SevenNet-l3i5 (machine-learned potential) run on SrPdBr6 [R-3] finished: shear modulus (VRH average) = 5.61 GPa, modulus of elasticity (Hill average) = 15.35 GPa, elastic modulus C11 = 25.85 GPa, elastic modulus C12 = 14.24 GPa, elastic modulus C13 = 16.37 GPa, elastic modulus C33 = 27.49 GPa
PET-MAD-S 1.6 (machine-learned potential) run on CaLiGa3 [I-4m2], on the lattice of CaZnGa3 finished: shear modulus (VRH average) = 37.18 GPa, modulus of elasticity (Hill average) = 90.20 GPa, elastic modulus C11 = 97.57 GPa, elastic modulus C12 = 24.53 GPa, elastic modulus C13 = 31.18 GPa, elastic modulus C33 = 103.2 GPa
PET-OMat-S (machine-learned potential) run on Ni3GaVSe8 [R3m] finished: shear modulus (VRH average) = 23.49 GPa, modulus of elasticity (Hill average) = 61.11 GPa, elastic modulus C11 = 99.62 GPa, elastic modulus C12 = 37.95 GPa, elastic modulus C13 = 26.64 GPa, elastic modulus C33 = 82.36 GPa
GFN1-xTB (tight binding) run on Ag finished: shear modulus (VRH average) = 23.27 GPa, modulus of elasticity (Hill average) = 65.29 GPa, elastic modulus C11 = 131.7 GPa, elastic modulus C12 = 102.5 GPa, elastic modulus C44 = 31.78 GPa, isotropic Poisson ratio (VRH) = 0.403 [experimental value: shear modulus = 29 GPa (fcc), Young's modulus = 82.7 GPa (293 K, isotropic aggregate), C11 = 120 GPa (fcc, single crystal, 298 K), C12 = 93 GPa (single crystal, 300 K), C44 = 44.3 GPa (single crystal, 293 K, ultrasonic), Poisson's ratio = 0.38 (bulk)]
DFT-PBEsol run on NaCdBr3 [R-3] finished: shear modulus (VRH average) = 7.83 GPa, modulus of elasticity (Hill average) = 21.23 GPa, elastic modulus C11 = 38.39 GPa, elastic modulus C12 = 22.71 GPa, elastic modulus C13 = 17.77 GPa
DFT-r2SCAN run on Sr2LuInTe4 [P2/m], on the lattice of Sr2LaInTe4 finished: shear modulus (VRH average) = 19.23 GPa, modulus of elasticity (Hill average) = 46.77 GPa, isotropic Poisson ratio (VRH) = 0.216, polycrystalline longitudinal sound velocity = 3.126 km/s, polycrystalline shear wave velocity = 1.881 km/s
PET-MAD-S 1.6+D3(BJ) (machine-learned potential) run on CsNa2AsSe4 [I-42m] finished: shear modulus (VRH average) = 7.88 GPa, modulus of elasticity (Hill average) = 21.08 GPa, elastic modulus C11 = 43.50 GPa, elastic modulus C12 = 20.54 GPa, elastic modulus C13 = 12.36 GPa, elastic modulus C33 = 27.10 GPa
PET-MAD-S 1.6 (machine-learned potential) run on Mg2BeZn2Te5 [I-4m2] finished: shear modulus (VRH average) = 21.15 GPa, modulus of elasticity (Hill average) = 54.52 GPa, elastic modulus C11 = 77.77 GPa, elastic modulus C12 = 16.86 GPa, elastic modulus C13 = 33.13 GPa, elastic modulus C33 = 65.32 GPa
MACE-MPA-0 (machine-learned potential) run on Co2Ni3Si10 [Immm] finished: shear modulus (VRH average) = 61.83 GPa, modulus of elasticity (Hill average) = 166.7 GPa, isotropic Poisson ratio (VRH) = 0.348, polycrystalline longitudinal sound velocity = 7.425 km/s, polycrystalline shear wave velocity = 3.584 km/s, Debye temperature from elastic constants = 507.2 K
PET-OMat-S (machine-learned potential) run on Mg3LiCu2 [P4/mmm] finished: shear modulus (VRH average) = 27.06 GPa, modulus of elasticity (Hill average) = 67.09 GPa, elastic modulus C11 = 71.43 GPa, elastic modulus C12 = 38.84 GPa, elastic modulus C13 = 34.23 GPa, elastic modulus C33 = 44.58 GPa
PET-OMat-S (machine-learned potential) run on Zr4MnPdP2 [Pm] finished: shear modulus (VRH average) = 49.52 GPa, modulus of elasticity (Hill average) = 132.4 GPa, isotropic Poisson ratio (VRH) = 0.337, polycrystalline longitudinal sound velocity = 5.392 km/s, polycrystalline shear wave velocity = 2.676 km/s, Debye temperature from elastic constants = 343.4 K
MACE-MPA-0 (machine-learned potential) run on La4PTe2O [P2/m] finished: shear modulus (VRH average) = 32.88 GPa, modulus of elasticity (Hill average) = 84.27 GPa, isotropic Poisson ratio (VRH) = 0.282, polycrystalline longitudinal sound velocity = 4.097 km/s, polycrystalline shear wave velocity = 2.259 km/s, Debye temperature from elastic constants = 247.9 K
BLYP run on CsAgCdSe2 [I-4m2] finished: shear modulus (VRH average) = 7.99 GPa, modulus of elasticity (Hill average) = 20.96 GPa, elastic modulus C11 = 43.52 GPa, elastic modulus C12 = 6.52 GPa, elastic modulus C13 = 10.35 GPa
DFT-PBEsol run on Mg3MoO6 [R3] finished: shear modulus (VRH average) = 76.39 GPa, modulus of elasticity (Hill average) = 195.8 GPa, elastic modulus C11 = 271.2 GPa, elastic modulus C12 = 111.6 GPa, elastic modulus C13 = 83.99 GPa
MACE-MPA-0 (machine-learned potential) run on Sc4IrCoAu2 [R-3m] finished: shear modulus (VRH average) = 35.29 GPa, modulus of elasticity (Hill average) = 95.82 GPa, elastic modulus C11 = 164.7 GPa, elastic modulus C12 = 91.04 GPa, elastic modulus C13 = 81.68 GPa, elastic modulus C33 = 170.4 GPa
r2SCAN+D3(BJ) run on C6F6 [P21/c] finished: shear modulus (VRH average) = 4.40 GPa, modulus of elasticity (Hill average) = 11.51 GPa, isotropic Poisson ratio (VRH) = 0.309